{"formula": "Li6CSe", "sg": "No. 187", "xc": "PET-MAD-S 1.6 (machine-learned potential)", "G_VRH [GPa]": 18.37, "isotropic Young's modulus in the Voigt–Reuss–Hill (VRH) scheme [GPa]": 46.99, "C11 [GPa]": 64.20, "C12 [GPa]": 38.54, "C13 [GPa]": 4.93, "C33 [GPa]": 93.28}